Simulation summary

Crystal; Space group; Case; Method; Electron effective mass [m_0]
CsLaZr2O6; Amm2; -3% uniaxial strain along [010]; DFT-PBE; 0.75